Within PET-OMat-S+D3(BJ) (machine-learned potential), ReSSe (#2) (+2% biaxial strain in the (001) plane, other dimensions held) is found to have an energy relative to the unstrained structure of 13.82 meV per atom and a half-trace of the in-plane stress tensor (compression negative) of 5.471 GPa.
Within r²SCAN, Y4MgZnS8 (F-43m) (+0.75% uniaxial strain along [111]) is found to have an energy relative to the unstrained structure of 0.371 meV per atom and a uniaxial stress (tension positive) of 0.665 GPa.
3C-silicon carbide (-2% biaxial strain in the (001) plane) was studied in Tersoff (force field), where its energy relative to the unstrained structure equals 11.16 meV per atom and its half-trace of the in-plane stress tensor (compression negative) equals -8.803 GPa.
wurtzite GaN (P63mc) (+1.2% biaxial strain in the (11-20) plane) was studied in GGA-PBE, where its energy relative to the unstrained structure equals 3.818 meV per atom and its half-trace of the in-plane stress tensor (compression negative) equals 4.253 GPa.
Within rev-vdW-DF2, 2H-tungsten ditelluride (+2.4% biaxial strain in the (0001) plane) (remark: doubtful) is found to have an energy relative to the unstrained structure of 13.28 meV per atom.
Cs2AgCrCl6 (#164) (+2% uniaxial strain along [11-20], other dimensions held) was studied in PET-OMat-S (machine-learned potential), where its energy relative to the unstrained structure equals 0.745 meV per atom and its uniaxial stress (tension positive) equals 0.359 GPa.
A sheet of WS2 (+1% biaxial strain in its plane) was studied in PET-MAD-S 1.6 (machine-learned potential), where its energy relative to the unstrained structure equals 3.723 meV per atom and its average in-plane stress (tensile positive) equals 1.999 N/m.
Within GGA-PBEsol, a sheet of SnPtS4 (+1.2% biaxial strain in its plane) is found to have an energy relative to the unstrained structure of 3.251 meV per atom and an average in-plane stress (tensile positive) of 1.191 N/m.